First-principles data

PBEsol predicts that the V$_{\mathrm{O}}$[0] defect (next to 2 Mg and 4 Zn) in orthorhombic ordered Mg$_{0.375}$Cd$_{0.375}$Zn$_{0.25}$O (Amm2) (32-atom cell, from the pure elements) has a defect formation energy of 4.62 eV.
HSE06 predicts that hexagonal WCoGe(10$\bar{1}$0) (P$\bar{6}$2m) (20.7 Å film) has a calculated band-gap energy of 0.00 eV.
r2SCAN gives rhombohedral Y$_4$PtZn$_2$Al (R$\bar{3}$m) a density of states within about 0.2 eV of the Fermi energy of 0.489 states/eV per atom.
HSE06 predicts that the Sr$_{\mathrm{La}}$ defect (15-fold site) in orthorhombic La$_3$Cu (Pnma) (1 in 24) has a substitution energy of 0.41 eV.